Computed values

## (10-10) face of α-quartz SiO2 carrying 7.6 vicinal silanol groups per nm², etch step (*O)3Si(OH) + HF(g) + HF(g) → (*O)2SiF(OH) + *OH + HF(g) (HF breaking the Si-O back bond, with a second HF as the proton's relay), supercell cross-section 1.31 nm²
HSE06-D3(BJ)//r2SCAN+rVV10 results
remark: r2SCAN+rVV10 missed its lab check on barriers
forward barrier from the adsorbed state: 2.00 eV
transition-state energy relative to the separated reactants: 0.89 eV
reverse activation barrier measured from an intermediate state: 0.37 eV